Within HSE06+SOC, In0.375Al0.4375Ga0.1875As/AlAs0.75Sb0.25 on InP(001) is found to have a conduction band offset ΔEc (positive if lower in In0.375Al0.4375Ga0.1875As) of 0.250 eV, a valence band offset ΔEv (positive if lower in AlAs0.75Sb0.25) of -0.026 eV, a calculated band gap of In0.375Al0.4375Ga0.1875As of 1.276 eV and a calculated band gap of AlAs0.75Sb0.25 of 1.500 eV.
a MgZnO (12.5% Mg)/ZnO heterostructure, coherently strained to (0001)-oriented GaN was studied in HSE06+SOC, where its conduction band offset ΔEc (positive if lower in Mg0.125Zn0.875O) equals -0.162 eV, its calculated band gap of Mg0.125Zn0.875O equals 2.728 eV and its calculated band gap of ZnO equals 2.459 eV.
Within HSE06+SOC, an InAlP (25% In)/GeSn (9.375% Sn) heterostructure, coherently strained to (110)-oriented Ge (remark: this method failed a lab check: barrier for electrons) is found to have a conduction band offset ΔEc (positive if lower in In0.25Al0.75P) of -0.104 eV.
an InGaAs (18.75% In)/InGaAs (37.5% In) heterostructure, coherently strained to (001)-oriented In0.375Ga0.625As was studied in HSE06+SOC, where its conduction band offset ΔEc (positive if lower in In0.1875Ga0.8125As) equals -0.102 eV, its valence band offset ΔEv (positive if lower in In0.375Ga0.625As) equals 0.044 eV, its calculated band gap of In0.1875Ga0.8125As equals 0.801 eV and its calculated band gap of In0.375Ga0.625As equals 0.743 eV.
Within a dielectric-dependent hybrid+SOC, a CaZr0.75Ti0.25O3/LaAl0.75In0.25O3 heterostructure, coherently strained to (001)-oriented LaAl0.75In0.25O3 (remark: this method failed a lab check: barrier for electrons) is found to have a conduction band offset ΔEc (positive if lower in CaZr0.75Ti0.25O3) of 1.262 eV.
Within a dielectric-dependent hybrid+SOC, a β-Ga2O3/β-Al0.5In0.5GaO3 heterostructure, coherently strained to (001)-oriented β-Al0.5In0.5GaO3 is found to have a conduction band offset ΔEc (positive if lower in β-Ga2O3) of 0.088 eV, a calculated band gap of β-Ga2O3 of 4.697 eV and a calculated band gap of β-Al0.5In0.5GaO3 of 4.664 eV.
Within HSE06+SOC, a ZnSTe (56.25% Te)/ZnSe heterostructure, coherently strained to (110)-oriented GaAs is found to have a conduction band offset ΔEc (positive if lower in ZnS0.4375Te0.5625) of -0.377 eV, a valence band offset ΔEv (positive if lower in ZnSe) of 0.651 eV, a calculated band gap of ZnS0.4375Te0.5625 of 2.045 eV and a calculated band gap of ZnSe of 2.318 eV.
a SrHfO3/BaTiO3 heterostructure, coherently strained to (001)-oriented SrHfO3 was studied in a dielectric-dependent hybrid+SOC (remark: this method failed a lab check: barrier for electrons), where its conduction band offset ΔEc (positive if lower in SrHfO3) equals -2.471 eV.
Within HSE06+SOC, an In0.1875Al0.8125As0.4375Sb0.5625/AlPSb (75% Sb) heterostructure, coherently strained to (001)-oriented InP0.8125Sb0.1875 is found to have a conduction band offset ΔEc (positive if lower in In0.1875Al0.8125As0.4375Sb0.5625) of -0.172 eV, a valence band offset ΔEv (positive if lower in AlP0.25Sb0.75) of -0.008 eV, a calculated band gap of In0.1875Al0.8125As0.4375Sb0.5625 of 1.509 eV and a calculated band gap of AlP0.25Sb0.75 of 1.330 eV.
an InGaP (12.5% In)/AlP heterostructure, coherently strained to (001)-oriented Al0.4375Ga0.5625P was studied in HSE06+SOC, where its conduction band offset ΔEc (positive if lower in In0.125Ga0.875P) equals -0.558 eV, its valence band offset ΔEv (positive if lower in AlP) equals 0.651 eV, its calculated band gap of In0.125Ga0.875P equals 2.131 eV and its calculated band gap of AlP equals 2.224 eV.
Within HSE06+SOC, GaAs0.0625P0.9375/GaAs0.8125P0.1875 on GaP(001) is found to have a conduction band offset ΔEc (positive if lower in GaAs0.0625P0.9375) of -0.007 eV, a valence band offset ΔEv (positive if lower in GaAs0.8125P0.1875) of -0.549 eV, a calculated band gap of GaAs0.0625P0.9375 of 2.154 eV and a calculated band gap of GaAs0.8125P0.1875 of 1.597 eV.
a GaN/InAlN (18.75% In) heterostructure, coherently strained to (10−10)-oriented GaN was studied in HSE06+SOC, where its conduction band offset ΔEc (positive if lower in GaN) equals 0.216 eV, its calculated band gap of GaN equals 3.222 eV and its calculated band gap of In0.1875Al0.8125N equals 3.589 eV.
Within a dielectric-dependent hybrid+SOC, a β-(Al0.75Ga0.25)2O3/β-(Al0.625Ga0.375)2O3 heterostructure, coherently strained to (001)-oriented β-(Al0.75Ga0.25)2O3 is found to have a conduction band offset ΔEc (positive if lower in β-(Al0.75Ga0.25)2O3) of -0.195 eV, a calculated band gap of β-(Al0.75Ga0.25)2O3 of 7.041 eV and a calculated band gap of β-(Al0.625Ga0.375)2O3 of 6.755 eV.
Within HSE06+SOC, an InGaAs (37.5% In)/In0.6875Ga0.3125As0.0625P0.9375 heterostructure, coherently strained to (001)-oriented GaAs is found to have a conduction band offset ΔEc (positive if lower in In0.375Ga0.625As) of 0.283 eV, a valence band offset ΔEv (positive if lower in In0.6875Ga0.3125As0.0625P0.9375) of 0.480 eV, a calculated band gap of In0.375Ga0.625As of 0.823 eV and a calculated band gap of In0.6875Ga0.3125As0.0625P0.9375 of 1.586 eV.
In0.6875Ga0.3125P/MgS0.5625Se0.375Te0.0625 on In0.6875Ga0.3125P(110) was studied in HSE06+SOC (remark: this method failed a lab check: barrier for electrons), where its conduction band offset ΔEc (positive if lower in In0.6875Ga0.3125P) equals 0.579 eV.
Within a dielectric-dependent hybrid+SOC, a β-Al1.25In0.5Ga0.25O3/β-Al0.5In0.25Ga1.25O3 heterostructure, coherently strained to (010)-oriented β-Al1.25In0.5Ga0.25O3 is found to have a conduction band offset ΔEc (positive if lower in β-Al1.25In0.5Ga0.25O3) of -0.205 eV, a calculated band gap of β-Al1.25In0.5Ga0.25O3 of 5.591 eV and a calculated band gap of β-Al0.5In0.25Ga1.25O3 of 5.130 eV.